DFT results

sapphire (Al$_{2}$O$_{3}$), cobalt interstitial (Co$_\text{i}$), total magnetic moment 0 μB for q = +3 and 1 μB for q = +2, metastable configuration at q = +2; HISS; mass-weighted lattice relaxation ΔQ between the +3 and +2 charge states 1.38 amu^½ Å; maximum atomic displacement between charge states +3 and +2 0.16 Å
Si, substitutional gallium neighboring a carbon interstitial (Ga$_\text{Si}$–C$_\text{i}$), total magnetic moment 1 μB for q = 0 and 0 μB for q = -1, metastable configuration at q = 0; HISS; mass-weighted lattice relaxation ΔQ between the 0 and -1 charge states 1.16 amu^½ Å; maximum atomic displacement between charge states 0 and -1 0.13 Å
4H-SiC, boron on the carbon site (B$_\text{C}$), k configuration on the C sublattice, M(q = +1) = 2 μ_B, M(q = 0) = 1 μ_B; DD-r2SCAN; mass-weighted lattice relaxation ΔQ between the +1 and 0 charge states 0.77 amu^½ Å; maximum atomic displacement between charge states +1 and 0 0.07 Å
interstitial H near the interface of amorphous Al2O3 on amorphous In3GaZn2O8, 2.3 Å into the amorphous Al2O3 from interface 1, bonded to 1 O at charge +1, bonded to 1 Ga + 1 In at charge -1; HSE (remark: one site in one model; one charge is only metastable; its depth differs with its charge; this method missed its lab check; includes rebonding); 1D configuration coordinate offset ΔQ, charge states +1/-1 20.5 amu^½ Å